First-principles data

the electron-attachment-induced fragmentation of vapor-phase CH₃OO into OCH₃⁻ and neutral O (parent molecule: methylperoxyl radical) was studied in B2GP-PLYP-D3(BJ)//ωB97X-D3(BJ) (remark: not checked against measurements), where its 0 K thermochemical threshold energy equals 0.95 eV.

The reaction [C2H3O2]* + HfCp2Cl2 → Cl* + [C2H3O2]Hf(C5H5)2Cl* (HfCp2Cl2 = dichlorobis(cyclopentadienyl)hafnium) at a full inhibitor layer of acetic acid (bound by AcOH → C2H3O2* + ½ H2; 7.6 per nm²), less one molecule per cell, on bare Ru(0001) (1.57 nm² cell, gas at 10 Pa) was studied in transition-state theory on optB88-vdW//r²SCAN+rVV10 (remark: not checked against measurements; from a constrained structure, not a true saddle; with estimated vibrations), where its log10 of the net rate per site in s⁻¹ at 150 °C, ignoring competing reactions equals -18.2, its log10 of the net rate per site in s⁻¹ at 250 °C, ignoring competing reactions equals -15.2 and its log10 of the net rate per site in s⁻¹ at 350 °C, ignoring competing reactions equals -13.1.

Within B2GP-PLYP-D3(BJ)//ωB97X-D3(BJ), the gas-phase dissociation GeHI3 → GeI3 + H (remark: not checked against measurements) is found to have a BDE at 0 K of 2.87 eV.

The reaction O-H* + Hf(NMe2)4 → O-Hf(NMe2)3* + HNMe2 (Hf(NMe2)4 = tetrakis(dimethylamido)hafnium) at a full inhibitor layer of methoxytrimethylsilane (bound by SiMe3(OMe) + H* → SiC3H9* + CH4O; 2.5 per nm²) on a-HfO₂ (6.7 OH/nm²) (1.19 nm² cell, gas at 10 Pa) was studied in transition-state theory on rev-vdW-DF2//r²SCAN+rVV10 (remark: not checked against measurements; a surface atom is drawn up, over an unknown barrier; one patch of a glass that a learned potential made; the top may be a constrained point on the way into the layer; with estimated vibrations), where its E_a(from adsorbed state, 250 °C) in the Arrhenius rate law equals 1.52 eV, its lg(k/s⁻¹) for the reaction starting from the adsorbed state, 250 °C equals -4.9, its log k_b (base 10, backward reaction, s⁻¹) at 250 °C equals 5.7 and its log10 of the reaction probability at 250 °C equals -18.3.

Si–H bond cleavage by H2O in the Si(GeH₃)F₂–H cluster model of SiGe in aqueous solution (3 further explicit waters, in pure water, an alternative to the lowest path found, associative path) was studied in ωB97M-V/SMD//B3LYP-D4 (remark: this method missed its lab check; rough, as a constrained structure stands in for a saddle), where its Gibbs free energy barrier at 25 °C (largest rise from the reactants or any preceding minimum) equals 72.2 kJ mol⁻¹.

an intermediate minimum on the potential energy surface for the gas-phase oxidative addition RhCl(PF₃) + SiH₂Cl₂ → Rh(SiH₂Cl)Cl₂(PF₃) (triplet, with both the old and the new bonds, off the path) was studied in PW6B95-D3(BJ)//ωB97X-D3(BJ) (remark: not checked against measurements), where its relative enthalpy ΔH at 298 K (isolated reactants taken as zero) equals -56.1 kJ mol⁻¹.

Within scalar-relativistic CCSD(T), an isolated pair of neutral Na and W atoms (lowest electronic state found, classical scattering by the repulsive part of the potential, by centre-of-mass energy) (remark: not checked against measurements; less sure, as one determinant describes the pair poorly) is found to have an elastic momentum-transfer cross section Q_m at 100 eV of 3.63 Å², an elastic momentum-transfer cross section Q_m at 300 eV of 2.10 Å², an elastic momentum-transfer cross section Q_m at 1000 eV of 1.09 Å² and an elastic momentum-transfer cross section Q_m at 3000 eV of 0.546 Å².

outward transport of nitrogen atoms at the RuAl (100) facet terminated by aluminum (1.4 N atoms/nm², from its most stable site 2.15 to 4.3 Å deep to that up to 2.15 Å deep) was studied in r²SCAN+rVV10 + harmonic transition-state theory on rescaled rev-vdW-DF2 geometries and vibrations (remark: not checked against measurements), where its base-10 logarithm of the rate constant in s⁻¹ at 200 °C equals -16.9, its base-10 logarithm of the rate constant in s⁻¹ at 300 °C equals -11.6 and its base-10 logarithm of the rate constant in s⁻¹ at 400 °C equals -7.9.

H₂O₂ oxidation of the Si–H bond of the Si model cluster SiH₂(SiH₃)–H in water (3 further explicit waters, etchant at 1 mol/L, one-step oxidation) was studied in ωB97M-V/C-PCM//B3LYP-D4 (remark: this method missed its lab check), where its Gibbs free energy barrier at 25 °C (largest rise from the reactants or any preceding minimum) equals 148.0 kJ mol⁻¹ and its log10 of the per-bond transition state theory rate in s⁻¹ at 25 °C in 1 M etchant equals -13.1.

Within ωB97M-V//ωB97X-D3(BJ), the gas-phase dissociative electron attachment e⁻ + AlMe2(OH2) → AlMe2⁻ + H2O (remark: not checked against measurements) is found to have a 0 K thermochemical threshold energy of -0.43 eV.

Within rev-vdW-DF2//PBE0-D3(BJ), the gas-phase reaction Co(CO)4 → Co(CO)3 + CO (remark: the same calculation in ωB97M-V missed its lab check) is found to have a 298 K enthalpy of reaction of 159.7 kJ mol⁻¹.

Within rev-vdW-DF2 with HSE06 band edges, Ga on B's site in h-BN [P63/mmc] (with the pure elements as reservoirs) (remark: not converged with the cell's size; not checked against measurements) is found to have a formation energy with the Fermi level at midgap of 4.54 eV and a ground-state defect charge for E_F − E_V = E_g/2 of 0.00 e.

Within LC-ωPBE-D3(BJ)/SMD//B3LYP-D4, the aqueous B(OH)₂-OB(OH)₂ + F⁻ reaction (B–O cleavage, B₂O₃ cluster model) (3 further explicit waters, etchant at 1 mol/L, associative path) (remark: this method missed its lab check) is found to have a Gibbs free energy barrier at 25 °C (largest rise from the reactants or any preceding minimum) of 77.6 kJ mol⁻¹ and a log10 of the per-bond transition state theory rate in s⁻¹ at 25 °C in 1 M etchant of -0.8.

Lu-doped wurtzite Ga₀.₇₅Sc₀.₂₅N with Lu on 16.7% of cation sites (stress-free, one quasi-random Ga28Sc12Lu8N48 cell, lowest unconstrained path found for polarization reversal in 48 formula units) was studied in r²SCAN+rVV10, where its average volume per cation in the transition-state structure equals 25.65 Å³, its c/a ratio at the transition state equals 1.497 and its calculated VBM–CBM gap (at the transition state) equals 2.27 eV.

Within r²SCAN, an O atom (bonded to 2 Ga and 1 Zn; 2.86 Å from the defect) at interstitial H (charge -1; as a hydroxyl; nearest metals Zn at 2.2 Å, Ga at 2.3 Å, Zn at 2.5 Å, Zn at 2.6 Å and Zn at 2.7 Å) in gallium zinc oxide (amorphous, 1 Ga per 5 Zn) (remark: not checked against measurements; a learned potential made the glass; metals trap two of the electrons, and in HSE06 such forms are almost never as stable as charge +1; includes a lasting rearrangement of the glass; without the cell's charged background, about 0.2 eV higher per unit of positive charge; with the core hole its sign may differ) is found to have an initial-state contribution to the O 1s binding energy shift from the average over O atoms in the defect-free film of -0.02 eV and an initial-state O 1s core-level binding energy shift relative to the same atom in the defect-free structure of -0.04 eV.

The reaction [C2H3O2]* + MoOF4 → F* + [C2H3O2]MoOF3 at a full inhibitor layer of acetic acid (bound by AcOH + OH* → C2H3O2* + H2O; 3.4 per nm²), less one molecule per cell, on amorphous SiO2 with 4.1 OH per nm² (1.45 nm² cell, gas at 10 Pa) was studied in transition-state theory on rev-vdW-DF2//r²SCAN+rVV10 (remark: not checked against measurements; from a constrained structure, not a true saddle; one patch of a glass that a learned potential made; the slab has a lower form; with estimated vibrations), where its E_a(from adsorbed state, 400 °C) in the Arrhenius rate law equals 0.66 eV, its lg(k/s⁻¹) for the reaction starting from the adsorbed state, 400 °C equals 8.3, its log k_b (base 10, backward reaction, s⁻¹) at 400 °C equals 7.9 and its log10 of the reaction probability at 400 °C equals -3.5.